Computed values

HSE predicts that monoclinic Tl$_{2}$PbBr$_{4}$ (space group C2/m, monoclinic) has an a-axis lattice constant of 14.97 angstrom, a lattice parameter b of 4.400 angstrom, a c-axis lattice parameter of 9.424 angstrom, a ρ of 5.809 g/cc, a mean distance to the closest neighbouring atom of 3.116 angstrom and a cell angle beta (conventional cell) of 120.5 °. HSE predicts that monoclinic Pt$_{2}$Ge$_{2}$TeSe (space group P2$_{1}$, monoclinic) (uniaxial [010] strain of +1%) has an a-axis lattice constant of 6.138 angstrom, a lattice parameter b of 6.216 angstrom, a c-axis lattice parameter of 6.141 angstrom, a ρ of 10.52 g/cc, a mean distance to the closest neighbouring atom of 2.516 angstrom and a shortest Te–neighbor distance in the first coordination shell of 2.616 angstrom. r²SCAN gives In2Al3PAs4 (space group Imm2) an a-axis lattice constant of 4.094 angstrom, a lattice parameter b of 4.105 angstrom, a c-axis lattice parameter of 29.06 angstrom, a ρ of 4.362 g/cc and a mean distance to the closest neighbouring atom of 2.477 angstrom. r²SCAN predicts that rhombohedral GeSi$_{12}$C (space group R3m, rhombohedral) (biaxial ε$_{∥}$ = +1.5%, (0001) plane) has an a-axis lattice constant of 3.821 angstrom, a c-axis lattice parameter of 64.36 angstrom, a ρ of 2.582 g/cc, a mean distance to the closest neighbouring atom of 2.279 angstrom, a shortest Si–neighbor distance in the first coordination shell of 1.909 angstrom and a maximum first-shell bond length around silicon of 2.399 angstrom. GGA-PBE predicts that DyCo4Pb4Sn2 (space group I-42m) has an a-axis lattice constant of 6.777 angstrom and a c-axis lattice parameter of 9.851 angstrom. r²SCAN gives monoclinic Cu$_{3}$AuAg$_{2}$Zn$_{8}$ (space group Pm, monoclinic) (pressure: 10 GPa) (remark: doubtful: the cell's symmetry or starting geometry may have kept it from a lower structure) an a-axis lattice constant of 6.512 angstrom, a lattice parameter b of 4.170 angstrom, a c-axis lattice parameter of 7.324 angstrom, a ρ of 10.05 g/cc, a mean distance to the closest neighbouring atom of 2.473 angstrom and a shortest Zn–neighbor distance in the first coordination shell of 2.405 angstrom. GGA-PBEsol predicts that monoclinic Fe$_{4}$Pt$_{3}$Ni (space group C2/m, monoclinic) has an a-axis lattice constant of 8.285 angstrom, a lattice parameter b of 3.721 angstrom, a c-axis lattice parameter of 7.421 angstrom, a ρ of 14.08 g/cc, a mean distance to the closest neighbouring atom of 2.571 angstrom and a cell angle beta (conventional cell) of 116.6 °. r²SCAN gives orthorhombic Sc$_{6}$FeZn$_{5}$ (space group Immm, orthorhombic) an a-axis lattice constant of 4.637 angstrom, a lattice parameter b of 6.669 angstrom, a c-axis lattice parameter of 13.87 angstrom, a ρ of 5.053 g/cc and a mean distance to the closest neighbouring atom of 2.796 angstrom.